Relaxed structures from a DFT study of interstitial O near the interface of HfO2/SiO2 on Si(110)

They can include metastable forms and reference structures, such as a clean host or a free molecule. Learned potentials proposed many of the starting structures, and made any amorphous part.

A periodic cell (H4Hf34O131Si122, charge +2), relaxed in r2SCAN:
291
Lattice="10.8885 0 0 0 11.549 0 -0.6497 0.8591 35.8661" pbc="T T T"
Si 2.39 5.851 0.128
Si 8.013 6 0.231
Si 6.684 7.974 0.22
Si 2.542 9.87 0.21
Si 6.741 3.966 0.316
Si 1.164 7.92 0.287
Si 7.883 10.033 0.302
Si 2.568 2.14 0.424
Si 1.209 0.229 0.529
Si 6.471 0.382 0.491
Si 8.089 2.047 0.482
Si 1.077 3.948 0.496
Si 3.903 5.968 2.05
Si 5.29 7.905 2.148
Si 5.343 4.07 2.248
Si 9.316 5.987 2.241
Si 3.863 9.809 2.197
Si 9.309 9.856 2.236
Si 3.907 2.193 2.341
Si 10.716 7.913 2.258
Si 5.161 0.207 2.374
Si 10.755 0.166 2.427
Si 9.417 2.103 2.39
Si 10.686 4.052 2.418
Si 2.58 5.986 4.085
Si 6.594 7.904 4.128
Si 6.614 0.198 4.218
Si 7.971 2.119 4.233
Si 2.532 2.158 4.241
Si 6.638 4.08 4.207
Si 7.992 5.993 4.182
Si 1.168 7.897 4.188
Si 2.552 9.793 4.172
Si 7.977 9.811 4.178
Si 1.228 0.197 4.286
Si 1.19 4.099 4.286
Si 5.263 0.203 6.131
Si 10.705 0.198 6.14
Si 3.908 2.15 6.147
Si 5.273 4.063 6.122
Si 3.891 5.987 6.071
Si 9.336 5.997 6.118
Si 5.265 7.89 6.071
Si 10.718 7.895 6.125
Si 3.91 9.828 6.109
Si 9.338 9.825 6.115
Si 9.345 2.143 6.162
Si 10.71 4.069 6.203
Si 1.195 0.214 8.021
Si 2.557 5.969 8.046
Si 7.979 5.982 8.034
Si 1.197 7.915 8.038
Si 6.597 7.905 8
Si 2.554 9.824 8.043
Si 7.963 9.815 8.037
Si 6.612 0.22 8.057
Si 2.551 2.14 8.068
Si 7.992 2.134 8.099
Si 1.175 4.067 8.144
Si 6.616 4.064 8.057
Si 9.393 6.014 9.912
Si 5.24 7.901 9.921
Si 10.672 11.727 9.864
Si 9.365 2.136 10.04
Si 3.866 2.157 10.03
Si 5.293 4.039 10.008
Si 3.904 5.965 10
Si -0.153 7.925 9.958
Si 3.875 9.837 10.007
Si 9.317 9.83 9.964
Si 5.226 11.75 9.952
Si -0.174 4.074 10.101
Si 6.826 4.05 11.822
Si 8.084 6.011 11.815
Si 6.673 7.888 11.758
Si 1.084 11.745 11.754
Si 6.59 11.752 11.848
Si 2.345 2.171 11.856
Si 1.22 7.91 11.868
Si 8.015 9.819 11.936
Si 8.016 2.025 11.968
Si 2.554 5.972 11.959
Si 2.517 9.854 11.961
Si 1.064 4.133 12.138
Si 5.346 4.078 13.547
Si 5.103 0.413 13.631
Si 3.785 2.344 13.626
Si 5.374 7.97 13.673
Si -0.155 11.69 13.704
Si 4.027 6.014 13.802
Si 9.262 6.144 13.817
Si -0.061 7.851 13.8
Si 4.066 9.9 13.773
Si 9.454 9.71 13.859
Si 9.012 1.676 14.124
Si -0.247 4.337 14.224
O 9.71 3.06 14.577
O 1.176 0.425 14.671
H 5.771 0.715 14.898
H 8.294 6.287 14.938
O 6.36 8.251 14.936
O 3.249 2.8 15.139
O 5.593 3.975 15.205
O 0.844 7.805 15.191
O 8.031 1.206 15.327
O 3.473 5.485 15.278
O 8.689 9.385 15.275
O 3.844 9.615 15.377
O 0.511 4.62 15.65
Si 4.068 4.051 15.877
Si 7.228 9.152 15.965
O 6.666 10.661 16.175
Si 1.241 11.56 16.233
O 0.441 10.156 16.279
Si 0.913 8.639 16.58
Si 7.473 0.442 16.673
O 2.719 11.366 16.84
Si 3.441 9.912 16.91
O 0.47 1.092 17.08
Si 0.027 4.677 17.2
O 2.393 8.705 17.224
O 7.219 8.37 17.343
O 9.515 5.487 17.361
O 6.446 1.357 17.54
O 4.01 3.954 17.452
O 8.707 11.564 17.618
O -0.091 8.087 17.682
O -0.312 3.271 17.898
O 1.191 5.401 18.048
O 4.523 9.943 18.101
Si 0.497 1.985 18.407
O 7.112 5.87 18.639
Si 8.703 5.772 18.717
O 1.962 2.31 19.02
Si 6.482 1.804 19.118
O 9.02 7.339 19.222
Hf 6.881 7.925 19.226
O 7.298 3.162 19.297
Si 10.492 8.064 19.257
Hf 3.656 3.755 19.402
Hf 9.111 11.182 19.513
O -0.173 1.134 19.648
Si 1.325 5.665 19.665
O 4.804 7.931 19.665
Si 4.239 9.5 19.668
O 4.983 2.081 19.759
O 2.908 5.67 19.927
O 7.709 9.644 19.86
O 7.244 0.629 19.98
O 0.656 7.107 20.012
O 10.38 9.513 19.963
O 9.046 4.952 20.071
O 2.738 9.819 20.121
O 0.633 4.458 20.471
O 5.06 4.782 20.5
Hf 7.037 4.548 20.708
O 5.227 10.155 20.76
O 6.729 6.717 21.004
Hf 1.619 1.485 21.086
O 3 2.995 21.16
Hf 4.495 6.647 21.422
O 9.026 11.316 21.542
Hf 6.913 10.777 21.628
O 3.188 12.059 21.796
Hf 10.131 4.665 21.931
Hf 4.603 2.133 22.006
O 6.418 3.068 22.044
O 3.112 7.99 22.022
O 0.73 11.233 21.976
O 9.572 7.47 22.085
Hf 2.509 10.018 22.143
Hf 10.008 9.457 22.235
O 8.114 5.04 22.515
O 7.808 9.215 22.579
O 5.669 12.034 22.634
O 9.46 2.882 22.676
O 1.025 2.201 22.828
O 3.417 5.594 22.805
Hf 7.762 7.134 22.813
O 0.967 8.813 22.946
O 0.538 5.571 23.002
O 5.634 7.419 23.095
Hf 10.15 0.903 23.238
Hf 1.798 7.008 23.464
O 3.771 2.916 23.734
Hf 7.595 2.931 23.748
O 3.808 10.042 23.755
O 8.249 0.997 23.905
O 9.8 10.507 23.892
O 6.005 4.707 24.432
Hf 4.037 4.86 24.544
Hf 4.907 8.509 24.613
O 6.317 10.147 24.615
Hf 4.991 11.695 24.585
Hf 1.923 2.321 24.748
O 6.06 1.904 24.789
O 8.361 6.761 24.751
O 3.354 7.147 24.835
O 0.203 1.165 25.01
O 3.148 0.79 25.257
O 2.094 4.303 25.275
O 0.703 6.842 25.362
Hf 8.299 10.564 25.416
O 7.981 3.541 25.643
Hf 7.174 5.469 26.008
O 5.883 7.101 25.992
O 9.758 9.26 26.018
Hf 9.816 7.376 26.123
O 8.88 12.059 26.498
O 3.905 5.44 26.649
O 4.538 9.261 26.595
O 5.301 11.831 26.64
Hf 6.47 2.365 26.736
Hf 1.759 5.704 26.807
O 1.612 2.068 26.881
O 7.394 9.83 27.068
Hf -0.093 12.084 27.051
O 4.415 2.587 27.168
O 8.595 6.169 27.331
Hf 3.273 0.815 27.404
O 6.246 4.301 27.391
O 1.755 10.86 27.374
Hf 4.48 7.362 27.455
O 0.151 4.682 27.563
O 2.469 7.575 27.605
Hf 5.755 10.221 27.919
O -0.098 7.423 27.985
Hf 1.139 9.064 28.252
Hf 4.409 4.199 28.401
O 6.81 1.695 28.535
O -0.408 1.761 28.5
O 2.47 4.584 28.476
O -0.493 10.464 28.466
Hf 1.053 3.064 28.686
O 5.37 8.523 28.946
Hf 9.785 5.69 28.966
O 4.918 6.075 29.025
O 4.314 11.454 29.013
O 2.653 1.857 29.256
O 8.037 11.326 29.633
O 8.262 4.65 29.732
Si 9.493 10.644 29.806
Si 7.314 1.189 29.969
O 0.202 4.346 30.131
O 1.743 9.002 30.073
O 4.703 3.309 30.295
O 9.15 9.173 30.283
Hf 4.119 1.156 30.575
O 8.355 2.213 30.638
O 9.771 6.757 30.647
Hf 5.361 7.23 30.628
O 6.043 0.934 30.93
O -0.481 11.453 30.868
Si 8.178 3.766 31.072
O 7.229 7.506 31.064
Si 8.784 7.902 31.178
O 3.997 8.413 31.384
Si 2.403 8.503 31.477
O 0.427 2.308 31.639
Si 0.054 3.895 31.692
Si 5.198 4.063 31.688
O 4.815 5.605 31.712
O 6.793 3.921 31.89
O 1.798 7.048 31.877
Si -0.227 0.888 32.101
O 9.398 4.095 32.12
O 3.279 11.791 32.109
O 1.106 4.656 32.664
O 9.019 8.366 32.721
O 1.991 9.505 32.675
O 4.42 3.105 32.785
O 9.271 1.109 32.903
Si 1.297 6.201 33.137
Si 2.269 11.033 33.108
O 0.839 11.78 33.117
O -0.155 6.645 33.68
Si 9.585 7.697 34.044
Si 4.335 3.059 34.399
O 2.289 6.41 34.443
Si 8.936 1.156 34.461
O 2.752 10.961 34.684
O 8.419 6.899 34.847
O 8.115 2.498 34.888
O 2.791 3.071 34.893
O 5.089 4.405 34.937
H 5.122 8.798 34.905
O 8.145 11.338 34.869
O 5.008 1.693 34.982
O 10.227 8.85 34.996
O -0.555 1.258 35.235
H -0.537 4.611 35.244

A periodic cell (H4Hf34O131Si122, charge +2), relaxed in r2SCAN:
291
Lattice="10.8885 0 0 0 11.549 0 -0.6497 0.8591 35.8661" pbc="T T T"
Si 2.394 5.861 0.129
Si 8.018 6.012 0.238
Si 6.693 7.989 0.228
Si 2.545 9.882 0.212
Si 6.746 3.978 0.322
Si 1.167 7.931 0.288
Si 7.892 10.047 0.316
Si 2.576 2.152 0.435
Si 1.216 0.243 0.535
Si 6.479 0.397 0.502
Si 8.097 2.061 0.492
Si 1.083 3.958 0.505
Si 3.909 5.983 2.055
Si 9.323 6.002 2.248
Si 5.297 7.92 2.154
Si 3.87 9.825 2.199
Si 5.35 4.085 2.255
Si 10.724 7.928 2.264
Si 9.316 9.872 2.25
Si 5.17 0.222 2.385
Si 10.763 0.181 2.435
Si 9.423 2.119 2.402
Si 3.916 2.208 2.351
Si 10.694 4.067 2.427
Si 2.591 6.003 4.095
Si 6.601 7.922 4.136
Si 6.621 0.216 4.231
Si 7.979 2.136 4.247
Si 6.646 4.098 4.213
Si 8.002 6.011 4.189
Si 1.178 7.915 4.194
Si 2.562 9.809 4.176
Si 7.983 9.829 4.192
Si 1.235 0.213 4.295
Si 2.542 2.172 4.252
Si 1.201 4.115 4.292
Si 5.274 0.222 6.148
Si 5.284 4.081 6.13
Si 3.902 6.007 6.085
Si 9.352 6.016 6.12
Si 5.275 7.909 6.08
Si 10.73 7.918 6.133
Si 3.919 9.85 6.114
Si 9.343 9.843 6.13
Si 10.715 0.214 6.152
Si 3.917 2.17 6.159
Si 9.355 2.161 6.177
Si 10.721 4.085 6.207
Si 1.198 0.239 8.038
Si 7.998 5.996 8.033
Si 1.21 7.945 8.046
Si 6.614 7.914 8.005
Si 6.623 0.243 8.076
Si 8.01 2.15 8.121
Si 2.557 2.161 8.079
Si 1.184 4.093 8.146
Si 6.631 4.082 8.061
Si 2.563 5.996 8.058
Si 7.973 9.833 8.059
Si 2.571 9.853 8.053
Si 9.399 6.046 9.917
Si 5.257 7.899 9.923
Si 10.693 11.75 9.901
Si 5.257 0.241 9.987
Si 3.868 2.188 10.042
Si 5.289 4.072 9.997
Si 3.886 5.975 10.028
Si -0.137 7.948 9.968
Si 3.934 9.847 9.992
Si 9.335 9.856 9.986
Si 9.378 2.166 10.071
Si -0.17 4.098 10.097
Si 1.21 11.705 11.72
Si 6.819 4.111 11.796
Si 8.086 6.066 11.818
Si 6.68 7.943 11.764
Si 2.333 2.203 11.864
Si 1.243 7.908 11.873
Si 2.601 9.818 11.933
Si 6.633 11.821 11.888
Si 8.041 2.123 12.02
Si 2.526 5.949 12.001
Si 8.029 9.871 11.955
Si 0.963 4.121 12.183
Si 5.348 4.133 13.534
Si 5.117 0.466 13.643
Si 3.794 2.392 13.615
Si 5.404 8.033 13.694
Si 0.154 11.485 13.742
Si 4.028 6.066 13.829
Si 9.248 6.17 13.837
Si -0.047 7.861 13.798
Si 9.485 9.715 13.85
Si 4.082 9.951 13.801
O 10.329 1.295 14.233
Si 8.999 2.213 14.24
Si 10.351 4.185 14.216
O 1.5 11.45 14.704
H 5.755 0.809 14.917
H 8.249 6.404 14.915
O 6.422 8.38 14.917
O 3.273 2.826 15.138
O 5.612 4.017 15.19
O 0.859 7.937 15.186
O 3.48 5.51 15.298
O 8.792 9.385 15.306
O 8.035 1.639 15.427
O 3.911 9.67 15.412
O 0.264 4.343 15.655
Si 4.093 4.073 15.878
Si 7.3 9.273 15.951
O 6.845 10.833 16.058
Si 1.356 11.473 16.324
Si 0.937 8.635 16.647
O 0.427 10.179 16.624
Si 7.542 0.644 16.656
O 0.67 1.229 16.894
Si 3.511 9.854 16.962
O 2.786 11.3 17.035
Si -0.13 4.527 17.216
O 2.456 8.637 17.21
O 9.385 5.38 17.35
O 7.203 8.514 17.341
O 4.056 3.958 17.45
O 6.427 1.404 17.56
O 8.768 11.742 17.605
O -0.028 7.931 17.693
O 10.433 3.142 17.97
O 1.059 5.265 18.019
O 4.618 9.852 18.131
Si 0.534 1.929 18.337
O 7.035 5.91 18.617
Si 8.621 5.763 18.706
O 1.962 2.347 18.991
Si 6.487 1.817 19.141
O 8.974 7.336 19.16
Hf 6.851 7.953 19.198
O 7.283 3.187 19.323
Si 10.478 7.987 19.253
Hf 3.654 3.74 19.387
O -0.055 0.973 19.54
Hf 9.126 11.147 19.466
Si 1.246 5.54 19.633
O 4.777 7.88 19.691
Si 4.257 9.46 19.698
O 4.989 2.069 19.788
O 7.73 9.648 19.85
O 2.83 5.584 19.859
O 10.391 9.45 19.934
O 7.262 0.631 19.973
O 0.575 6.974 20.028
O 8.992 4.987 20.078
O 2.76 9.812 20.12
O 0.569 4.344 20.476
O 5.028 4.799 20.526
Hf 7.002 4.559 20.74
O 5.268 10.096 20.779
O 6.733 6.737 21.006
Hf 1.617 1.475 21.056
O 2.99 2.979 21.152
Hf 4.509 6.653 21.455
O 9.066 11.315 21.492
Hf 6.939 10.797 21.622
O 3.182 12.046 21.773
Hf 10.101 4.67 21.931
Hf 4.588 2.121 22.003
O 3.105 7.983 22.026
O 0.731 11.211 21.969
O 6.401 3.065 22.057
O 9.567 7.46 22.076
Hf 2.502 10.012 22.142
Hf 10.018 9.45 22.212
O 8.084 5.04 22.534
O 7.819 9.229 22.575
O 5.656 12.021 22.624
O 9.456 2.885 22.685
O 1.023 2.166 22.815
O 3.401 5.587 22.809
Hf 7.76 7.146 22.809
O 0.96 8.799 22.938
O 0.532 5.556 22.989
O 5.628 7.41 23.106
Hf 10.151 0.89 23.223
Hf 1.787 6.993 23.459
O 3.758 2.906 23.734
Hf 7.588 2.918 23.747
O 3.792 10.037 23.758
O 8.229 0.97 23.852
O 9.8 10.501 23.872
O 5.986 4.695 24.44
Hf 4.02 4.846 24.546
Hf 4.888 8.505 24.621
O 6.302 10.135 24.611
Hf 4.981 11.687 24.579
Hf 1.909 2.31 24.738
O 6.06 1.887 24.788
O 8.348 6.763 24.751
O 3.338 7.14 24.838
O 0.187 1.159 25.003
O 3.136 0.782 25.251
O 2.079 4.292 25.273
O 0.686 6.83 25.358
Hf 8.29 10.552 25.396
O 7.971 3.532 25.641
Hf 7.162 5.463 26.004
O 5.871 7.094 25.995
O 9.752 9.258 26.006
Hf 9.804 7.373 26.121
O 8.866 12.052 26.473
O 3.893 5.432 26.649
O 4.525 9.254 26.596
O 5.285 11.82 26.635
Hf 6.459 2.359 26.733
Hf 1.748 5.697 26.802
O 1.598 2.057 26.875
Hf -0.109 12.077 27.041
O 7.386 9.825 27.054
O 4.405 2.579 27.167
O 8.585 6.163 27.328
Hf 3.26 0.806 27.397
O 6.236 4.295 27.391
O 1.742 10.852 27.369
Hf 4.468 7.354 27.457
O 0.14 4.678 27.56
O 2.455 7.567 27.606
Hf 5.751 10.216 27.914
O -0.113 7.424 27.985
Hf 1.128 9.059 28.253
Hf 4.397 4.192 28.4
O 6.802 1.681 28.529
O -0.426 1.757 28.487
O 2.458 4.573 28.471
O -0.505 10.463 28.461
Hf 1.04 3.055 28.679
O 5.367 8.516 28.941
Hf 9.775 5.685 28.963
O 4.905 6.069 29.026
O 4.303 11.445 29.008
O 2.64 1.848 29.25
O 8.023 11.312 29.632
O 8.255 4.641 29.728
Si 9.484 10.64 29.804
Si 7.304 1.18 29.965
O 0.195 4.34 30.127
O 1.735 9.002 30.074
O 4.689 3.304 30.297
O 9.156 9.167 30.283
Hf 4.108 1.149 30.567
O 8.347 2.203 30.633
O 9.762 6.748 30.649
Hf 5.357 7.227 30.626
O 6.032 0.929 30.925
O -0.497 11.458 30.864
Si 8.173 3.756 31.067
O 7.224 7.509 31.064
Si 8.781 7.898 31.178
O 3.993 8.409 31.378
Si 2.399 8.501 31.475
O 0.425 2.305 31.638
Si 0.05 3.892 31.689
Si 5.193 4.059 31.687
O 4.816 5.602 31.711
O 6.788 3.911 31.884
O 1.794 7.046 31.877
Si -0.234 0.888 32.099
O 9.392 4.087 32.115
O 3.27 11.791 32.105
O 1.098 4.656 32.663
O 9.017 8.366 32.721
O 1.994 9.5 32.678
O 4.419 3.11 32.794
O 9.268 1.116 32.909
Si 1.294 6.2 33.138
Si 2.263 11.032 33.106
O 0.829 11.77 33.112
O -0.156 6.647 33.683
Si 9.587 7.703 34.046
Si 4.34 3.07 34.407
O 2.287 6.411 34.444
Si 8.945 1.17 34.469
O 2.749 10.97 34.681
O 8.124 2.511 34.899
O 2.798 3.084 34.905
O 5.097 4.416 34.943
O 8.421 6.908 34.853
H 5.132 8.816 34.912
O 8.16 11.353 34.886
O 5.014 1.704 34.993
O 10.232 8.857 34.995
O -0.54 1.279 35.233
H -0.53 4.618 35.252

A periodic cell (H4Hf34O131Si122), relaxed in r2SCAN:
291
Lattice="10.8885 0 0 0 11.549 0 -0.6497 0.8591 35.8661" pbc="T T T"
Si 2.392 5.867 0.162
Si 6.701 7.99 0.246
Si 2.536 9.881 0.241
Si 6.749 3.976 0.33
Si 8.011 6.014 0.257
Si 1.172 7.925 0.31
Si 7.896 10.05 0.331
Si 1.222 0.244 0.547
Si 6.49 0.39 0.517
Si 8.093 2.065 0.503
Si 2.576 2.152 0.457
Si 1.096 3.957 0.529
Si 3.916 5.982 2.073
Si 5.294 7.928 2.17
Si 3.877 9.822 2.215
Si 5.346 4.09 2.261
Si 9.325 5.998 2.256
Si 10.714 7.934 2.274
Si 9.319 9.871 2.261
Si 5.172 0.227 2.395
Si 10.754 0.191 2.438
Si 9.424 2.119 2.407
Si 3.923 2.202 2.365
Si 10.684 4.075 2.438
Si 2.581 6.009 4.108
Si 6.605 7.917 4.149
Si 6.629 0.211 4.239
Si 6.649 4.097 4.219
Si 7.998 6.02 4.194
Si 1.179 7.915 4.202
Si 2.557 9.82 4.189
Si 7.983 9.832 4.203
Si 1.235 0.212 4.294
Si 7.974 2.145 4.25
Si 2.533 2.184 4.259
Si 1.195 4.113 4.303
Si 5.268 0.23 6.147
Si 5.277 4.091 6.133
Si 3.902 6.005 6.091
Si 9.349 6.017 6.125
Si 5.268 7.919 6.086
Si 10.733 7.921 6.146
Si 3.924 9.844 6.118
Si 9.35 9.839 6.137
Si 10.708 0.227 6.15
Si 3.92 2.168 6.153
Si 9.353 2.161 6.174
Si 10.712 4.097 6.221
Si 1.209 0.236 8.022
Si 7.981 6.015 8.03
Si 6.598 7.92 8.017
Si 2.564 9.868 8.05
Si 6.621 0.237 8.068
Si 2.563 2.171 8.077
Si 7.992 2.163 8.109
Si 6.629 4.083 8.065
Si 2.57 5.991 8.069
Si 1.225 7.936 8.059
Si 7.963 9.84 8.056
Si 1.189 4.086 8.155
Si 9.402 6.037 9.897
Si 5.199 7.936 9.915
Si 10.683 11.763 9.865
Si 5.263 0.245 9.989
Si 3.888 2.18 10.029
Si 9.393 2.155 10.027
Si 5.324 4.061 10.03
Si 3.909 5.957 10.035
Si -0.146 7.952 9.964
Si 9.34 9.847 9.966
Si 3.886 9.876 10.011
Si -0.176 4.106 10.104
Si 8.021 6.122 11.741
Si 6.621 7.963 11.744
Si 1.123 11.758 11.739
Si 6.881 4.078 11.844
Si 2.362 2.202 11.86
Si 1.231 7.891 11.877
Si 8.011 9.861 11.923
Si 6.672 11.825 11.868
Si 8.139 2.096 12.023
Si 2.537 5.964 11.993
Si 2.509 9.87 11.954
Si 1.015 4.1 12.175
Si 5.375 4.13 13.548
Si 5.15 0.456 13.618
Si 3.838 2.365 13.603
Si 5.331 8.043 13.675
Si 4.061 9.962 13.744
Si -0.101 11.601 13.691
Si 4.052 6.028 13.81
Si 9.023 6.292 13.827
Si -0.067 7.772 13.797
Si 9.463 9.65 13.814
Si 9.267 1.738 14.144
Si 10.537 3.738 14.291
O 9.257 4.736 14.274
O 1.252 11.757 14.684
H 8.026 6.798 14.79
H 5.85 0.692 14.884
O 6.281 8.383 14.971
O 3.276 2.799 15.13
O 5.617 3.982 15.22
O 0.843 7.814 15.199
O 3.484 5.497 15.301
O 8.707 9.387 15.263
O 8.238 1.384 15.403
O 3.805 9.768 15.371
O 0.387 4.137 15.724
Si 4.087 4.052 15.854
Si 7.242 9.229 15.944
O 6.783 10.769 16.181
Si 1.233 11.508 16.272
O 0.4 10.132 16.462
Si 0.931 8.606 16.598
Si 7.6 0.546 16.656
Si 3.439 9.921 16.917
O 0.484 1.161 16.987
O 2.664 11.346 17
Si -0.073 4.472 17.235
O 2.433 8.667 17.199
O 7.21 8.443 17.34
O 4.03 3.933 17.443
O 9.466 5.375 17.356
O 6.54 1.418 17.541
O -0.019 7.963 17.706
O 8.783 11.614 17.656
O 1.114 5.227 18.043
O 10.43 3.156 18.087
O 4.543 9.918 18.103
Si 0.486 1.9 18.405
O 7.086 5.846 18.636
Si 8.678 5.728 18.706
O 1.949 2.28 19.009
Si 6.528 1.787 19.127
O 9.001 7.306 19.174
Hf 6.872 7.902 19.177
Si 10.5 7.975 19.259
O 7.343 3.137 19.365
Hf 3.663 3.702 19.36
Hf 9.131 11.103 19.508
O -0.092 0.97 19.637
Si 1.282 5.533 19.648
O 4.794 7.891 19.659
Si 4.241 9.466 19.656
O 5.017 2.051 19.756
O 2.868 5.581 19.889
O 7.718 9.593 19.885
O 7.261 0.585 19.982
O 0.603 6.966 20.032
O 10.393 9.421 19.978
O 9.03 4.965 20.094
O 2.741 9.778 20.121
O 0.614 4.344 20.509
O 5.047 4.756 20.497
Hf 7.023 4.535 20.731
O 5.229 10.108 20.762
O 6.717 6.699 21.01
Hf 1.625 1.447 21.073
O 3.006 2.944 21.145
Hf 4.494 6.615 21.408
O 9.044 11.273 21.542
Hf 6.916 10.743 21.616
O 3.191 12.015 21.785
Hf 10.115 4.643 21.937
Hf 4.603 2.095 21.989
O 3.099 7.947 22.016
O 0.737 11.185 21.993
O 6.403 3.047 22.066
O 9.559 7.429 22.096
Hf 2.504 9.98 22.134
Hf 10.007 9.415 22.241
O 8.092 5.009 22.537
O 7.808 9.193 22.607
O 5.669 11.997 22.631
O 9.459 2.856 22.69
O 1.028 2.148 22.828
O 3.415 5.559 22.802
Hf 7.745 7.109 22.814
O 0.961 8.769 22.949
O 0.532 5.535 23.011
O 5.617 7.389 23.099
Hf 10.152 0.864 23.232
Hf 1.796 6.968 23.458
O 3.767 2.876 23.73
Hf 7.593 2.896 23.753
O 3.797 10.008 23.754
O 8.245 0.959 23.895
O 9.808 10.477 23.9
O 5.991 4.674 24.448
Hf 4.025 4.819 24.538
Hf 4.893 8.48 24.617
O 6.298 10.118 24.625
Hf 4.977 11.666 24.58
Hf 1.914 2.285 24.744
O 6.06 1.865 24.795
O 8.347 6.723 24.756
O 3.343 7.115 24.837
O 0.193 1.139 25.013
O 3.134 0.757 25.259
O 2.087 4.268 25.272
O 0.694 6.807 25.367
Hf 8.287 10.536 25.407
O 7.97 3.51 25.65
Hf 7.162 5.44 26.015
O 5.875 7.076 25.999
O 9.725 9.216 26.012
Hf 9.806 7.336 26.125
O 8.876 12.028 26.49
O 3.899 5.408 26.649
O 4.52 9.233 26.597
O 5.276 11.803 26.639
Hf 6.454 2.336 26.74
Hf 1.755 5.67 26.805
O 1.602 2.043 26.887
O 7.378 9.823 27.069
Hf -0.103 12.065 27.053
O 4.405 2.563 27.175
O 8.585 6.136 27.335
Hf 3.26 0.79 27.412
O 6.239 4.269 27.403
O 1.744 10.834 27.377
Hf 4.466 7.334 27.458
O 0.146 4.662 27.567
O 2.453 7.543 27.608
Hf 5.737 10.199 27.922
O -0.119 7.409 27.992
Hf 1.124 9.038 28.263
Hf 4.403 4.173 28.416
O 6.802 1.648 28.529
O -0.427 1.751 28.491
O 2.463 4.552 28.477
O -0.502 10.45 28.467
Hf 1.041 3.04 28.703
O 5.36 8.496 28.94
Hf 9.777 5.67 28.981
O 4.908 6.052 29.026
O 4.301 11.432 29.018
O 2.639 1.83 29.262
O 8.025 11.291 29.643
O 8.255 4.622 29.731
Si 9.49 10.627 29.816
Si 7.304 1.157 29.971
O 0.197 4.336 30.133
O 1.734 8.974 30.076
O 4.69 3.287 30.306
O 9.174 9.15 30.288
Hf 4.107 1.135 30.592
O 8.343 2.189 30.628
Hf 5.355 7.209 30.636
O 9.752 6.735 30.654
O 6.032 0.907 30.929
O -0.496 11.457 30.865
Si 8.171 3.739 31.074
O 7.223 7.509 31.052
Si 8.781 7.892 31.196
O 3.99 8.396 31.371
Si 2.395 8.48 31.488
O 0.422 2.297 31.622
Si 0.053 3.884 31.702
Si 5.189 4.038 31.708
O 4.817 5.584 31.707
O 6.786 3.895 31.884
O 1.799 7.025 31.882
Si -0.237 0.882 32.112
O 9.391 4.074 32.113
O 3.276 11.763 32.111
O 1.102 4.647 32.665
O 9.006 8.361 32.731
O 1.99 9.49 32.673
O 4.414 3.091 32.801
O 9.269 1.113 32.915
Si 2.266 11.015 33.13
O 0.839 11.763 33.1
Si 1.286 6.193 33.16
O -0.181 6.635 33.645
Si 9.583 7.697 34.064
Si 4.342 3.063 34.432
Si 8.956 1.169 34.49
O 2.271 6.417 34.454
O 2.744 10.952 34.691
O 8.129 2.508 34.903
O 2.797 3.079 34.911
O 5.103 4.417 34.929
O 8.416 6.905 34.857
H 5.146 8.825 34.922
O 8.182 11.345 34.897
O 5.022 1.697 34.995
O -0.634 8.85 34.984
O -0.511 1.292 35.211
H -0.506 4.641 35.262
